At the a collision-limit estimate on CCSD(T)//PBE0-D3(BJ) with Lindemann falloff level, the gas-phase reaction Al(C2H5)I2 → Al(C2H5)I + I (remark: not checked against measurements) shows a log₁₀ kub (s⁻¹), upper bound at T = 300 °C and p(N2) = 100 Pa of -14.0. According to r2SCAN+rVV10, the Ti adatom on freestanding monolayer 2H-WS2 under 4% biaxial tensile strain (remark: not checked against measurements) has a neutral formation energy referenced to hcp Ti of 1.98 eV. At the LAK on r2SCAN geometries level, an In atom (bonded to 6 O; 3.86 Å from the defect) at interstitial H (charge -1; as a hydroxyl; nearest metals Ga at 2.4 Å, In at 2.5 Å, Zn at 2.6 Å, In at 2.6 Å and Ga at 3.5 Å) in a-InGaZnO4 (cooling rate 3 K/ps) (remark: such values missed their lab check, which had only other elements; a learned potential made the glass; metals trap two of the electrons, and in HSE06 such forms are almost never as stable as charge +1; includes a lasting rearrangement of the glass) shows a QCC C_Q for In-115 of 323 MHz. At the GGA-PBEsol level, Ti-doped monoclinic Hf0.5Zr0.5O2 (P21/c) with 12.5% of cation sites substituted (in-plane cell vectors of the polar phase's (111) plane scaled by 0% biaxial strain, own orientation of lowest energy, one special quasi-random Hf14Zr14Ti4O64 cell) (remark: not checked against measurements; the monoclinic phase is strongly distorted) shows a pseudocubic short-axis length of 5.037 angstrom, a middle pseudocubic lattice parameter of 5.134 angstrom and a largest pseudocubic lattice parameter of 5.371 angstrom. According to DD-RSH-CAM, H at the O position in zircon (ZrSiO4) (remark: this charge state isn't settled) has a r_min(H–Si), charge state q = +1 of 1.53 angstrom, a magnitude of the H displacement from its lattice site for defect charge +1 of 0.25 angstrom, a r_min(H–Si), charge state q = 0 of 1.47 angstrom, a magnitude of the H displacement from its lattice site for defect charge 0 of 0.50 angstrom, a r_min(H–Zr), charge state q = -2 of 1.85 angstrom and a magnitude of the H displacement from its lattice site for defect charge -2 of 1.07 angstrom. At the r²SCAN level, C on Si's site next to Ga on Si's site in alpha-quartz SiO2 (P3221) (charge -1, C1 symmetry, local vibrational mode: the 4th highest of 5, in a phonon gap) shows an angle of the mode eigenvector to the crystallographic c axis at the defect's carbon atom of 81 °. At the transition-state theory on r2SCAN+rVV10 level, one HCl molecule in PSG with a 1:8 P:Si atomic ratio (modeled as Si32P4O74) (passing through a ring of 8 Si, 2 P and 10 O at one periodic cell's bottleneck, centred 2.03 Å from the nearest atom of the undisturbed structure, closest contact 1.36 Å between H of the gas and O of the glass) (remark: not checked against measurements; the glass is a bond-switching model; for the intact gas, which may also react with the glass; uncertain by an order of magnitude or more; a real film may be far more permeable) shows a base-10 logarithm of the gas permeability of that cell in mol/(m·s·Pa) at 200 °C in the dilute limit of -21.9, a base-10 logarithm of the gas permeability of that cell in mol/(m·s·Pa) at 400 °C in the dilute limit of -20.1 and a base-10 logarithm of the gas permeability of that cell in mol/(m·s·Pa) at 900 °C in the dilute limit of -18.2. At the r2SCAN+rVV10 level, the reaction Zn-O + H2O → Zn-OH + H-O of one molecule with one Zn-O bond in amorphous Zn2SiO4 (at one 1.9 Å bond picked as typical, with the attacked Zn bonded to 4 O, and the leaving O to 1 Si and 2 Zn at angles of 113° and 119° to the bond, at the transition state) (remark: a learned potential made the glass; other bonds change too; the attacked bond doesn't fully break; a higher saddle may lie on the way) shows a Zn(attacked)–O(leaving) distance of 2.05 angstrom, a Zn···O separation of the attacked centre and the guest molecule's O of 2.14 angstrom, a distance d(O–H) between the molecule's O and the H being transferred of 2.01 angstrom and a distance between the leaving O and the transferred H of 0.97 angstrom.